Calculated properties

| formula | system | functional | remark | result |
|---|---|---|---|---|
| amorphous InGaZnO_x (In/Ga/Zn molar ratio 2/2/1) | O atom (bonded to 3 Ga at 1.82 to 2.16 Å), defect-free, quenched sample 7 | DFT-r2SCAN | such values missed their lab check; a learned potential made the glass | nuclear quadrupole coupling constant C_Q of ¹⁷O 4.76 MHz; asymmetry ηQ of the quadrupole coupling tensor 0.76 |
| In-Zn-O in the amorphous phase (In:Zn at. ratio 5:1) | O atom (bonded to 3 In; to 3 In and 1 Zn without the defect; 3.63 Å from the defect) at an O vacancy holding one H (charge +1; as H on metal; the missing O was bonded to 4 In; nearest metals In at 2.0 Å, In at 2.2 Å, In at 2.8 Å, In at 3.0 Å and In at 3.6 Å) | DFT-r2SCAN | such values missed their lab check; a learned potential made the glass | nuclear quadrupole coupling constant C_Q of ¹⁷O 3.80 MHz; asymmetry ηQ of the quadrupole coupling tensor 0.20 |
| amorphous InGaZnO_x (In/Ga/Zn molar ratio 2/1/1) | O atom (bonded to 3 In and 1 Ga at 1.85 to 2.36 Å), defect-free, quenched sample 3 | HSE06 on r2SCAN geometries | such values missed their lab check; a learned potential made the glass | nuclear quadrupole coupling constant C_Q of ¹⁷O -2.60 MHz |
| amorphous phase of InGaZnO₄ (270 K/ps quench) | O atom (bonded to 1 In, 2 Ga and 1 Zn; 3.43 Å from the defect) at an O vacancy holding two H (charge 0; as two H on metals; the missing O was bonded to 3 Zn; nearest metals Zn at 1.6 Å, Zn at 2.1 Å, Zn at 2.3 Å, Zn at 3.1 Å and In at 3.7 Å) | HSE06 on r2SCAN geometries | such values missed their lab check; a learned potential made the glass | nuclear quadrupole coupling constant C_Q of ¹⁷O -4.32 MHz |
| amorphous InGaZnO_x (In/Ga/Zn molar ratio 1/3/6) | O atom (neighbours Ga at 1.84 Å (which has 4 O), Ga at 1.88 Å (4 O), Zn at 1.98 Å (4 O); 3.63 Å from the defect) at an O vacancy (charge 0; the missing O was bonded to 2 Ga and 1 Zn; nearest metals Ga at 1.3 Å, Ga at 1.3 Å, Zn at 3.0 Å, Zn at 3.0 Å and Zn at 3.5 Å) | LAK on r2SCAN geometries | such values missed their lab check; a learned potential made the glass; includes a lasting rearrangement of the glass | nuclear quadrupole coupling constant C_Q of ¹⁷O 5.33 MHz; asymmetry ηQ of the quadrupole coupling tensor 0.67 |
| amorphous In-Ga oxide (In:Ga = 3:1) | O atom (bonded to 3 In and 1 Ga at 2.08 to 2.14 Å), defect-free, quenched sample 2 | DFT-r2SCAN | such values missed their lab check; a learned potential made the glass | nuclear quadrupole coupling constant C_Q of ¹⁷O -2.13 MHz; asymmetry ηQ of the quadrupole coupling tensor 0.71 |
| Ga-Zn-O in the amorphous phase (Ga:Zn at. ratio 1:5) | O atom (bonded to 4 Zn; 3.21 Å from the defect) at interstitial H (charge -1; as a hydroxyl; nearest metals Zn at 2.5 Å, Zn at 2.5 Å, Zn at 2.6 Å, Zn at 2.6 Å and Zn at 3.1 Å) | LAK on r2SCAN geometries | such values missed their lab check; a learned potential made the glass; metals trap two of the electrons, and in HSE06 such forms are almost never as stable as charge +1; includes a lasting rearrangement of the glass | nuclear quadrupole coupling constant C_Q of ¹⁷O 2.30 MHz |
| In-Ga-O in the amorphous phase (In:Ga at. ratio 2:1) | O atom (bonded to 2 In and 2 Ga; 3.12 Å from the defect) at an O vacancy holding one H (charge +1; as H on metal; the missing O was bonded to 2 In and 1 Ga; nearest metals Ga at 1.9 Å, In at 2.0 Å, In at 2.1 Å, Ga at 3.4 Å and In at 3.6 Å) | LAK on r2SCAN geometries | such values missed their lab check; a learned potential made the glass | nuclear quadrupole coupling constant C_Q of ¹⁷O 2.91 MHz |